| formula | case | functional | remark | result |
|---|---|---|---|---|
| low-density amorphous InGaZnO4 (5.24 g/cm³) | O atom (bonded to 2 In and 1 Zn; 3.83 Å from the defect) at an O vacancy (charge 0; the missing O was bonded to 1 In, 1 Ga and 1 Zn; nearest metals Ga at 1.5 Å, In at 1.9 Å, Zn at 3.0 Å, Zn at 3.4 Å and Zn at 3.7 Å) | r²SCAN | such values missed their lab check; a learned potential made the glass | oxygen-17 quadrupolar coupling C_Q 4.83 MHz; EFG asymmetry parameter η 0.34 |
| amorphous In-Zn-O with In:Zn = 1:2 | O atom (bonded to 2 In and 2 Zn; 3.18 Å from the defect) at an O vacancy holding one H (charge -1; as H on metal; the missing O was bonded to 4 In; nearest metals In at 1.9 Å, In at 2.2 Å, In at 2.3 Å, In at 2.7 Å and Zn at 2.9 Å) | HSE06 on r2SCAN geometries | such values missed their lab check; a learned potential made the glass; it may ionize in a larger cell; metals trap two of the electrons, and in HSE06 such forms are almost never as stable as charge +1; the sign means little, as η is near 1 | oxygen-17 quadrupolar coupling C_Q 2.04 MHz |
| amorphous In-Ga-Zn-O (In:Ga:Zn = 1:1:2) | O atom (bonded to 1 In and 3 Zn; 2.98 Å from the defect) at an O vacancy (charge 0; the missing O was bonded to 2 Ga and 1 Zn; nearest metals Ga at 1.4 Å, Ga at 1.4 Å, Zn at 2.1 Å, In at 3.1 Å and Zn at 3.2 Å) | HSE06 on r2SCAN geometries | such values missed their lab check; a learned potential made the glass | oxygen-17 quadrupolar coupling C_Q 2.74 MHz |
| amorphous In-Ga-O with In:Ga = 1:1 | O atom (bonded to 1 In and 3 Ga; 3.17 Å from the defect) at an O vacancy (charge 0; the missing O was bonded to 3 In and 1 Ga; nearest metals Ga at 1.7 Å, In at 2.0 Å, In at 2.5 Å, In at 2.7 Å and In at 3.2 Å) | LAK on r2SCAN geometries | such values missed their lab check; a learned potential made the glass; it may ionize in a larger cell | oxygen-17 quadrupolar coupling C_Q -2.52 MHz |